{"compound": "a-SiO₂ surface, OH coverage 4.1 nm⁻²", "system": "reaction O-H* + O-Sb(NMe2)2* → (O)2Sb(NMe2)* + HNMe2 (later ligand exchange; following O-H* + Sb(NMe2)3 → O-Sb(NMe2)2* + HNMe2; the grafted Sb is bonded to one O of the surface), 1.45 nm² cell", "method": "HSE06-D3(BJ)//r2SCAN+rVV10", "remark": "not checked against measurements; may be largely strain; one patch of a glass that a learned potential made", "reaction energy to the separated products [eV]": 0.82, "energy of reaction to the adsorbed products (desorption not included) [eV]": 0.03, "product desorption energy [eV]": 0.79}
{"compound": "reaction Hf(CH3O)(MeCp)* → Hf(MeCp)* + CH3O* on Hf/N-terminated HfN(100)", "method": "optB88-vdW//rev-vdW-DF2", "remark": "this method puts whole depositions too far uphill", "reaction energy with each species adsorbed separately [eV]": 1.05}
{"compound": "otherwise clean Ge(001)-2×1 with its in-plane lattice constant strained by −3.0%", "system": "reaction SiH2* → SiH* + H* (decomposition of an adsorbed fragment; the group's H moves to a surface Ge atom that is bonded to its site) bridging neighbouring atoms of two dimers in one row (Ge and Ge), 2.41 nm² cell", "method": "rev-vdW-DF2//r2SCAN+rVV10", "remark": "not checked against measurements", "ΔE_r (product at best site found) [eV]": -0.07}
{"compound": "hydrogenated amorphous silicon carbide (SiC:H) with 42% H (modelled as Si40C44H60)", "system": "reaction Si-C + HBr → Si-Br + H-C of one molecule with one Si-C bond, mean over 3 typical bonds", "method": "r2SCAN on r2SCAN+rVV10 geometries", "remark": "the same calculation in r2SCAN+rVV10 missed its lab check on reaction energies; the glass is a bond-switching model; many such bonds gave no path", "product-state energy with the free molecule plus empty glass as the zero of energy (negative = more stable) [eV]": 1.66}
{"compound": "the reaction ZrCp2Cl2* + H* → ZrCpCl2* + CpH* on Al-terminated D023-ZrAl3(110)", "method": "RPBE//rev-vdW-DF2", "remark": "this method puts whole depositions too far uphill", "reaction energy with each species adsorbed separately [eV]": -0.02}
{"compound": "the reaction Ni(tmeda)Cl2* + Al(C2H5)2* → Ni(tmeda)Cl* + Al(C2H5)2Cl* on Al-terminated NiAl(100)", "system": "tmeda: tetramethylethylenediamine", "method": "r2SCAN+rVV10//rev-vdW-DF2", "remark": "this method puts whole depositions too far uphill", "reaction energy with each species adsorbed separately [eV]": 0.00}
{"compound": "surface step MoO(OH)Br₂* → MoOBr₂* + OH* on molybdenum/silicon-terminated tetragonal MoSi₂(110)", "method": "r2SCAN+rVV10//rev-vdW-DF2", "remark": "this method puts whole depositions too far uphill", "reaction energy with each species adsorbed separately [eV]": -0.02}
{"compound": "amorphous organosilicate dielectric (SiCOH) averaging 0.33 methyl groups per silicon atom (simulated as Si₃₀C₁₀O₅₅H₃₀)", "system": "reaction Si-O + HBr → Si-Br + H-O of one molecule with one Si-O bond, at one 1.62 Å bond picked as typical, with the attacked Si bonded to 4 O, and the leaving O to 2 Si at an angle of 137° to the bond", "method": "r2SCAN+rVV10", "remark": "this method missed its lab check on reaction energies; the glass is a bond-switching model; the attacked bond doesn't fully break", "product-state energy with the free molecule plus empty glass as the zero of energy (negative = more stable) [eV]": 1.22}
{"compound": "Ta(CH₃)₃Cl(ads) → Ta(CH₃)₂Cl(ads) + CH₃(ads) on the Al-terminated (110) surface of Al₃Ta at a C₂H₅ precoverage of 2.9 nm⁻²", "system": "1.4 nm² cell", "method": "RPBE//rev-vdW-DF2", "remark": "this method puts whole depositions too far uphill", "reaction energy with each species adsorbed separately [eV]": -0.18}
{"compound": "hydroxylated (001) surface of anatase TiO₂, bearing 4.7 terminal OH groups per square nanometre", "system": "reaction O-H* + Sn(NMe2)4 → O-Sn(NMe2)3* + HNMe2 (first ligand exchange), 1.28 nm² cell", "method": "HSE06-D3(BJ)//r2SCAN+rVV10", "remark": "not checked against measurements; other bonds change too", "energy change on going from the separated reactants to the separated products [eV]": -1.82, "energy of reaction from isolated reactants to adsorbed products, before any product desorbs [eV]": -2.12, "product desorption energy [eV]": 0.30}
{"compound": "hydroxylated monoclinic HfO₂(1̄11) surface bearing 2.3 terminal OH and 2.3 bridging OH per nm²", "system": "reaction O-H* + NbCl5 → O-NbCl4* + HCl (first ligand exchange), 1.31 nm² cell", "method": "RPBE//r2SCAN+rVV10", "remark": "not checked against measurements; a surface atom is also pulled from its site; other bonds change too", "final-state energy with the by-product desorbed, referenced to the isolated reactants [eV]": -0.23, "gaseous product desorption energy [eV]": 0.04}
{"compound": "amorphous Hf₂Si₂O₅N₂ network", "system": "reaction Hf-O + NH3 → Hf-NH2 + H-O of one molecule with one Hf-O bond, at one 2.03 Å bond picked as typical, with the attacked Hf bonded to 5 O and 1 N, and the leaving O to 1 Si and 2 Hf at angles of 84° and 131° to the bond", "method": "rev-vdW-DF2 on r2SCAN+rVV10 geometries", "remark": "the same calculation in r2SCAN+rVV10 missed its lab check on reaction energies; a learned potential made the glass; other bonds change too; the search is unsure in glasses with a metal; the attacked bond doesn't fully break", "product-state energy with the free molecule plus empty glass as the zero of energy (negative = more stable) [eV]": 1.41}
{"compound": "the reaction Ru(acac)2* → Ru(acac)* + acac* on Al/Ru-terminated RuAl(110)", "system": "acac: acetylacetonate", "method": "rev-vdW-DF2", "remark": "this method puts whole depositions too far uphill", "reaction energy with each species adsorbed separately [eV]": -0.31}
{"compound": "reaction Ir(Me-amd)(CO)* → Ir(Me-amd)* + CO* on Si-terminated IrSi(011) (axes b < a < c) precovered with 15.3 Si per nm²", "system": "1.57 nm² cell, Me-amd: N,N'-dimethylacetamidinate", "method": "RPBE//rev-vdW-DF2", "remark": "this method puts whole depositions too far uphill; the surface itself rearranges; the layer rearranges into a higher form than its reference, and a lower one may exist; the layer is metastable", "reaction energy with each species adsorbed separately [eV]": 0.49}
{"compound": "reaction Al(Me-amd)Cl* → AlCl* + Me-amd* on Al/Cu-terminated θ-CuAl2(101)", "system": "Me-amd: N,N'-dimethylacetamidinate", "method": "optB88-vdW//rev-vdW-DF2", "remark": "this method puts whole depositions too far uphill", "reaction energy with each species adsorbed separately [eV]": 0.36}
{"compound": "reaction cyclo[CCCCHCH]* → CCHCHCC* on Si/Ti-terminated Ti₅Si₃(0001)", "method": "r2SCAN+rVV10//rev-vdW-DF2", "remark": "not checked against measurements; run without spin, with rev-vdW-DF2's change with spin added; the program warned about an electronic state", "reaction energy with each species adsorbed separately [eV]": 0.90}
{"compound": "Si₂H₆* → 2 SiH₃* at the Si-terminated NbSi₂(101̄2) surface covered beforehand by 7.8 CH₃ per square nanometre", "system": "1.53 nm² cell", "method": "RPBE//rev-vdW-DF2", "remark": "not checked against measurements; the surface itself rearranges; an adsorbed state may be short-lived; it may split as it lands; the layer rearranges into a higher form than its reference, and a lower one may exist; may include a further rebuilding of the surface", "reaction energy with each species adsorbed separately [eV]": 0.44}
{"compound": "cleavage of SiHCl₃* into SiHCl₂* and Cl* on the (100) face of Co/Si-terminated CoSi predosed with 0.6 iPr-dad per square nanometre", "system": "1.56 nm² cell, iPr-dad: 1,4-diisopropyl-1,4-diazabutadiene", "method": "rev-vdW-DF2", "remark": "not checked against measurements", "reaction energy with each species adsorbed separately [eV]": -0.35}
{"compound": "reaction Cu(dmap)* → Cu* + dmap* on Al/Cu-terminated η2-CuAl(001) (axes b < c < a)", "system": "dmap: 1-dimethylamino-2-propoxide", "method": "r2SCAN+rVV10//rev-vdW-DF2", "remark": "this method puts whole depositions too far uphill", "reaction energy with each species adsorbed separately [eV]": 0.34}
{"compound": "amorphous GeS₂ network", "system": "reaction S-S + H2O → S-OH + H-S of one molecule with one S-S bond, at one 2.05 Å bond picked as typical, with the attacked S bonded to 1 S and 1 Ge, and the leaving S to 1 S and 1 Ge at an angle of 101° to the bond", "method": "PBE0-D3(BJ) on r2SCAN+rVV10 geometries", "remark": "the same calculation in r2SCAN+rVV10 missed its lab check on reaction energies; a learned potential made the glass", "product-state energy with the free molecule plus empty glass as the zero of energy (negative = more stable) [eV]": 0.77}
{"compound": "bond cleavage in SiClN(CH₃)₂* yielding N(CH₃)₂* and SiCl* on the Sc/Si-terminated (010) facet of ScSi (axes chosen so that c < a < b)", "method": "r2SCAN+rVV10//rev-vdW-DF2", "remark": "not checked against measurements; a bond is so stretched that an adsorbate may be little more than its pieces", "reaction energy with each species adsorbed separately [eV]": -0.80}
{"compound": "CH₃OH* → CH₃O* + H* on Rh(111) precovered with 3.0 PF₃/nm²", "system": "1.01 nm² cell", "method": "optB88-vdW//rev-vdW-DF2", "remark": "not checked against measurements", "reaction energy with each species adsorbed separately [eV]": -0.05}
{"compound": "a-Si₂N₂O with coverages of 1.7 nm⁻² for NH₂, 3.4 nm⁻² for OH and 3.4 nm⁻² for NH", "system": "etch step (*NH)2(*O)SiF + HF(g) → (*NH)2SiF2 + *OH (HF breaking the Si-O back bond, with a neighbouring group of the surface as the proton's relay), at the Si that starts bonded to F at 1.59, O at 1.64, N at 1.69 and N at 1.71 Å, whose 1.64 Å bond breaks, 1.18 nm² cell", "method": "RPBE//r2SCAN+rVV10", "remark": "not checked against measurements; its edge-sharing tetrahedra may be unusually reactive; one patch of a glass that a learned potential made; one site of one small amorphous model; the surface is metastable, as it has a lower form", "product energy minus the sum of the isolated reactant energies [eV]": -0.39}
{"compound": "bare InP(110) surface", "system": "etch step (*F)(*P)(*PF)2InF2 → the surface without it + InF3(g) (InF3 leaving; once the site has reacted with 3 F2), 1.47 nm² cell", "method": "ωB97M-V//r2SCAN+rVV10", "remark": "not checked against measurements; other bonds change too", "reaction energy to the separated products [eV]": 2.49, "E_des of the gaseous product [eV]": 2.09}
{"compound": "HCN* → CN* + H* step on an Ir(111) surface pre-dosed with 6.8 CN per nm²", "system": "1.03 nm² cell", "method": "RPBE//rev-vdW-DF2", "remark": "not checked against measurements; the layer rearranges into a higher form than its reference, and a lower one may exist; the search may have missed a lower arrangement of the layer", "reaction energy with each species adsorbed separately [eV]": 1.29}
{"compound": "H-covered Si(110) with one adatom bound to each topmost Si", "system": "etch step (*Si)(*SiH)2Si• + Cl2(g) → (*Si)(*SiH)2SiCl + Cl(g) (the dangling bond taking Cl from Cl2), 1.25 nm² cell", "method": "HSE06-D3(BJ)//r2SCAN+rVV10", "remark": "not checked against measurements; other bonds change too; without the halogen atom's spin-orbit coupling", "ΣE(isolated products) − ΣE(isolated reactants) [eV]": -1.63, "ΔE_rxn from isolated reactants to adsorbed products (before desorption) [eV]": -3.33}
{"compound": "the reaction Si2H6* + Cl* → SiH3SiH2* + HCl* on Ni/Si-terminated NiSi(010) (axes b < a < c)", "method": "optB88-vdW//rev-vdW-DF2", "remark": "not checked against measurements; an adsorbate has partly split", "reaction energy with each species adsorbed separately [eV]": 1.02}
{"compound": "bixbyite-structured Y₂O₃ (111) surface without adsorbates", "system": "etch step *YBr + HBr(g) → *YBr-Br + H (on 1 O) (HBr splitting its H-Br bond; once the site has reacted with 1 HBr), 1.94 nm² cell", "method": "HSE06-D3(BJ)//r2SCAN+rVV10", "remark": "not checked against measurements", "product energy minus the sum of the isolated reactant energies [eV]": -1.85}
{"compound": "the reaction SiH2Br2* → SiH2Br* + Br* on Mo(321)", "method": "optB88-vdW//rev-vdW-DF2", "remark": "not checked against measurements", "reaction energy with each species adsorbed separately [eV]": -3.11}
{"compound": "reaction TaCp(NH)* → TaCpN* + H* on N-terminated ε-TaN(10-11)", "method": "RPBE//rev-vdW-DF2", "remark": "this method puts whole depositions too far uphill", "reaction energy with each species adsorbed separately [eV]": -0.65}
{"compound": "H loss from SiH₂I* to give SiHI* and H* on the Si-terminated (210) facet of HfSi (axis convention b < c < a)", "method": "r2SCAN+rVV10//rev-vdW-DF2", "remark": "not checked against measurements", "reaction energy with each species adsorbed separately [eV]": 0.09}
{"compound": "reaction HI* → H* + I* on Ru(0001) precovered with 1.3 PhEt per nm²", "system": "1.59 nm² cell, PhEt: ethylbenzene", "method": "rev-vdW-DF2", "remark": "not checked against measurements", "reaction energy with each species adsorbed separately [eV]": -2.21}